(110) cubic Cs2TiI6 surface by r2SCAN => surface energy γ 0.09 J/m²
Sc-Ru-Ga compound ScRu2Ga (space group P4/mmm, #123), (100) face by r2SCAN => surface energy γ 2.12 J/m²
Mg2CdTe3 (magnesium cadmium telluride) (space group Cmc2_1, #36), (100) face by r2SCAN+rVV10 => surface energy γ 0.39 J/m²
(21-31) Hg surface (space group R-3m, #166) by r2SCAN (remark: perhaps lowered by a distortion) => surface energy γ 0.28 J/m²
Pr2ScGaO6 (praseodymium scandium gallium oxide) (space group P2_1/c, #14), (11-2) face by r2SCAN => surface energy γ 1.31 J/m²
ThTe4 (space group P4/nbm), (110) surface by r2SCAN => surface energy γ 0.15 J/m²
MnGe (space group P63/mmc), (10-11) surface by r2SCAN => surface energy γ 1.28 J/m²
K2Cd3Te4 (potassium cadmium telluride) (space group Pm, #6), (010) face by r2SCAN+rVV10 => surface energy γ 0.38 J/m²
Mg9MnO10 (magnesium manganese oxide) (space group Cmmm, #65), (001) face by r2SCAN => surface energy γ 1.03 J/m²
Zr2As (zirconium arsenide) (space group P4/nmm, #129), (100) face by r2SCAN+rVV10 => surface energy γ 1.73 J/m²
Mn7Pt2I14 (manganese platinum iodide) (space group P-3, #147), (01-11) face by r2SCAN+U+rVV10 => surface energy γ 0.24 J/m²
CuNbS3 (space group Pnma), (102) surface by r2SCAN => surface energy γ 0.30 J/m²
Li11Nb3WO15(O2) (space group Cm, #8), (110) face by r2SCAN => surface energy γ 0.78 J/m²
(001) Ac3GeTe2 surface (space group I4/mmm, #139) by r2SCAN+rVV10 => surface energy γ 0.42 J/m²
MgBe2N2 (magnesium beryllium nitride) (space group P-3m1, #164), (01-11) face by r2SCAN => surface energy γ 1.22 J/m²
Sc3Mo8N16 (scandium molybdenum nitride) (space group R-3m, #166), (10-11) face by r2SCAN => surface energy γ 2.35 J/m²
α-Zr (space group P63/mmc), (11-20) surface by r2SCAN => surface energy γ 1.76 J/m²; vs lab value: Zr (α (hcp), P63/mmc): mean surface energy 1.9 J/m²
(101) Zr8O3N2 surface (space group C2/m, #12) by r2SCAN => surface energy γ 1.68 J/m²
(11-1) Hg10GeTcSe4S8 surface (space group P1, #1) by r2SCAN+rVV10 => surface energy γ 0.29 J/m²
Mn-Ni-Ga compound Mn2Ni3Ga (space group C2/m, #12), (10-1) face by r2SCAN => surface energy γ 1.75 J/m²
Ti-Pd compound TiPd12 (space group Im-3, #204), (321) face by r2SCAN => surface energy γ 1.71 J/m²
(210) Al2SeO6 surface (space group P4_2/mnm, #136) by r2SCAN (remark: may be polar) => surface energy γ 1.51 J/m²
Sc5SbTe5 (space group C2/m), (101) surface by r2SCAN+rVV10 => surface energy γ 0.57 J/m²
In6S7 (space group P21/m), (001) surface by r2SCAN => surface energy γ 0.24 J/m²